Computed values

Mg3Y2 [P4/mmm]
functional: DFT (PBEsol)
density of states N(E) averaged over approximately EF ± 0.2 eV: 0.830 states/eV per atom
arithmetic mean of the Voigt and Reuss shear moduli: 26.58 GPa
Hill-averaged Young's modulus: 66.18 GPa
second-order elastic constant C11: 59.22 GPa
second-order elastic constant C12: 35.90 GPa
second-order elastic constant C13: 33.85 GPa

Ta2Mo5 [R-3m], (0001) surface plane, thickness t = 19.3 Å
functional: r²SCAN+SOC
density of states N(E) averaged over approximately EF ± 0.2 eV: 0.568 states/eV per atom